First-principles data

At the HSE06 hybrid DFT level, Co at an interstitial site (Co_i) in m-HfO2 (total magnetic moment 2 μB for q = +1 and 1 μB for q = 0, metastable configuration at q = +1) (remark: the host also self-traps holes; such values missed their lab check) shows a full width at half maximum of the emission band at 0 K for hole capture at charge 0 of 0.47 eV.